DFT results

DFT-r2SCAN gives Lu2Ir3Si (space group R-3m) an rms group velocity of electrons at the Fermi energy of 4.55 10⁵ m/s, a plasma frequency ωp along a of 3.56 eV, a plasma frequency along the b axis of 3.56 eV and a plasma frequency ωp along c of 5.45 eV.
DFT-r2SCAN predicts that Fe4Al3 (space group P1) has an rms group velocity of electrons at the Fermi energy of 1.40 10⁵ m/s, a plasma frequency ωp along a of 1.20 eV, a plasma frequency along the b axis of 1.54 eV and a plasma frequency ωp along c of 1.53 eV.
DFT-r2SCAN gives Al5Co6Nb (space group Cmmm) an rms group velocity of electrons at the Fermi energy of 4.31 10⁵ m/s.
DFT-r2SCAN gives AlLa (space group Cmcm) an rms group velocity of electrons at the Fermi energy of 4.38 10⁵ m/s, a plasma frequency ωp along a of 1.92 eV, a plasma frequency along the b axis of 2.53 eV and a plasma frequency ωp along c of 2.99 eV.
DFT-r2SCAN gives Al3Sc4Zn (space group R-3m) an rms group velocity of electrons at the Fermi energy of 4.52 10⁵ m/s, a plasma frequency ωp along a of 3.51 eV, a plasma frequency along the b axis of 3.51 eV and a plasma frequency ωp along c of 3.42 eV.
DFT-r2SCAN gives MnRhSi (space group Pnma) an rms group velocity of electrons at the Fermi energy of 4.60 10⁵ m/s, a plasma frequency ωp along a of 3.16 eV, a plasma frequency along the b axis of 3.52 eV and a plasma frequency ωp along c of 3.06 eV.
DFT-r2SCAN predicts that Co2TiGa (space group Fm-3m) has an rms group velocity of electrons at the Fermi energy of 5.18 10⁵ m/s, a plasma frequency ωp along a of 3.79 eV, a plasma frequency along the b axis of 3.79 eV and a plasma frequency ωp along c of 3.79 eV.
DFT-r2SCAN gives InRh7 (space group Fm-3m) an rms group velocity of electrons at the Fermi energy of 5.36 10⁵ m/s, a plasma frequency ωp along a of 7.20 eV, a plasma frequency along the b axis of 7.20 eV and a plasma frequency ωp along c of 7.20 eV.
DFT-r2SCAN gives GaIr3Pu2 (space group R-3m) an rms group velocity of electrons at the Fermi energy of 2.23 10⁵ m/s, a plasma frequency ωp along a of 2.94 eV, a plasma frequency along the b axis of 2.94 eV and a plasma frequency ωp along c of 3.37 eV.
DFT-r2SCAN gives L21 Co2GeZn an rms group velocity of electrons at the Fermi energy of 5.28 10⁵ m/s, a plasma frequency ωp along a of 4.64 eV, a plasma frequency along the b axis of 4.64 eV and a plasma frequency ωp along c of 4.64 eV.
DFT-r2SCAN gives AlMn2 (space group I4/mmm) an rms group velocity of electrons at the Fermi energy of 3.30 10⁵ m/s, a plasma frequency ωp along a of 2.82 eV, a plasma frequency along the b axis of 2.82 eV and a plasma frequency ωp along c of 5.84 eV.
DFT-r2SCAN gives CsCl-type HoRh an rms group velocity of electrons at the Fermi energy of 6.02 10⁵ m/s, a plasma frequency ωp along a of 4.60 eV, a plasma frequency along the b axis of 4.60 eV and a plasma frequency ωp along c of 4.60 eV.
DFT-r2SCAN predicts that CoGdSi (space group P4/nmm) has an rms group velocity of electrons at the Fermi energy of 3.20 10⁵ m/s, a plasma frequency ωp along a of 3.21 eV, a plasma frequency along the b axis of 3.21 eV and a plasma frequency ωp along c of 1.92 eV.
DFT-r2SCAN predicts that Co3Mn2Si (space group Cmmm) has an rms group velocity of electrons at the Fermi energy of 3.03 10⁵ m/s, a plasma frequency ωp along a of 3.21 eV, a plasma frequency along the b axis of 2.66 eV and a plasma frequency ωp along c of 2.85 eV.
DFT-r2SCAN predicts that Heusler GaIr2Mn has an rms group velocity of electrons at the Fermi energy of 5.00 10⁵ m/s, a plasma frequency ωp along a of 4.51 eV, a plasma frequency along the b axis of 4.51 eV and a plasma frequency ωp along c of 4.51 eV.
DFT-r2SCAN gives Co2GeTi (space group Fm-3m) an rms group velocity of electrons at the Fermi energy of 4.57 10⁵ m/s, a plasma frequency ωp along a of 2.95 eV, a plasma frequency along the b axis of 2.95 eV and a plasma frequency ωp along c of 2.95 eV.
DFT-r2SCAN predicts that Ca2Rh12Si7 (space group P-6) has an rms group velocity of electrons at the Fermi energy of 2.13 10⁵ m/s, a plasma frequency ωp along a of 1.77 eV, a plasma frequency along the b axis of 1.77 eV and a plasma frequency ωp along c of 2.30 eV.
DFT-r2SCAN gives Ca2Ir3Mn (space group R-3m) an rms group velocity of electrons at the Fermi energy of 2.51 10⁵ m/s, a plasma frequency ωp along a of 2.77 eV, a plasma frequency along the b axis of 2.77 eV and a plasma frequency ωp along c of 2.30 eV.
DFT-r2SCAN gives Si4Sm2W3 (space group P21/c) an rms group velocity of electrons at the Fermi energy of 3.28 10⁵ m/s, a plasma frequency ωp along a of 1.71 eV, a plasma frequency along the b axis of 2.37 eV and a plasma frequency ωp along c of 2.32 eV.
DFT-r2SCAN predicts that MnAl4 (space group I4/m) has an rms group velocity of electrons at the Fermi energy of 4.31 10⁵ m/s, a plasma frequency ωp along a of 3.66 eV, a plasma frequency along the b axis of 3.66 eV and a plasma frequency ωp along c of 4.39 eV.
DFT-r2SCAN gives CaRh (space group Cmcm) an rms group velocity of electrons at the Fermi energy of 5.44 10⁵ m/s, a plasma frequency ωp along a of 1.19 eV, a plasma frequency along the b axis of 4.85 eV and a plasma frequency ωp along c of 5.07 eV.
DFT-r2SCAN predicts that TiW8 (space group I4/mmm) has an rms group velocity of electrons at the Fermi energy of 8.39 10⁵ m/s, a plasma frequency ωp along a of 5.66 eV, a plasma frequency along the b axis of 5.66 eV and a plasma frequency ωp along c of 5.94 eV.
DFT-r2SCAN gives L10 NiPt an rms group velocity of electrons at the Fermi energy of 5.01 10⁵ m/s, a plasma frequency ωp along a of 7.36 eV, a plasma frequency along the b axis of 7.36 eV and a plasma frequency ωp along c of 6.72 eV.
DFT-r2SCAN predicts that Ni9Sc2U (space group R-3m) has an rms group velocity of electrons at the Fermi energy of 1.77 10⁵ m/s, a plasma frequency ωp along a of 2.32 eV, a plasma frequency along the b axis of 2.32 eV and a plasma frequency ωp along c of 2.37 eV.
DFT-r2SCAN predicts that Co2FeGa (space group Fm-3m) has an rms group velocity of electrons at the Fermi energy of 6.82 10⁵ m/s, a plasma frequency ωp along a of 5.96 eV, a plasma frequency along the b axis of 5.96 eV and a plasma frequency ωp along c of 5.96 eV.
DFT-r2SCAN gives Rh5SnTi2 (space group Pbam) an rms group velocity of electrons at the Fermi energy of 3.38 10⁵ m/s, a plasma frequency ωp along a of 2.79 eV, a plasma frequency along the b axis of 1.91 eV and a plasma frequency ωp along c of 3.38 eV.
DFT-r2SCAN predicts that Co5Ga6Mn (space group Immm) has an rms group velocity of electrons at the Fermi energy of 3.53 10⁵ m/s, a plasma frequency ωp along a of 3.99 eV, a plasma frequency along the b axis of 2.39 eV and a plasma frequency ωp along c of 1.50 eV.
DFT-r2SCAN predicts that AlCa2Rh2 (space group Immm) has an rms group velocity of electrons at the Fermi energy of 6.38 10⁵ m/s, a plasma frequency ωp along a of 5.78 eV, a plasma frequency along the b axis of 4.57 eV and a plasma frequency ωp along c of 3.52 eV.
DFT-r2SCAN predicts that AlHfZn (space group Imma) has an rms group velocity of electrons at the Fermi energy of 3.62 10⁵ m/s, a plasma frequency ωp along a of 3.33 eV, a plasma frequency along the b axis of 2.97 eV and a plasma frequency ωp along c of 3.29 eV.
DFT-r2SCAN gives AlCoSc (space group Amm2) an rms group velocity of electrons at the Fermi energy of 1.72 10⁵ m/s, a plasma frequency ωp along a of 1.23 eV, a plasma frequency along the b axis of 1.88 eV and a plasma frequency ωp along c of 1.87 eV.
DFT-r2SCAN gives CaCu5-type Cu5Y an rms group velocity of electrons at the Fermi energy of 6.75 10⁵ m/s, a plasma frequency ωp along a of 4.94 eV, a plasma frequency along the b axis of 4.94 eV and a plasma frequency ωp along c of 7.48 eV.
DFT-r2SCAN gives SrPd6Al4 (space group P-6m2) an rms group velocity of electrons at the Fermi energy of 4.97 10⁵ m/s, a plasma frequency ωp along a of 3.83 eV, a plasma frequency along the b axis of 3.83 eV and a plasma frequency ωp along c of 3.92 eV.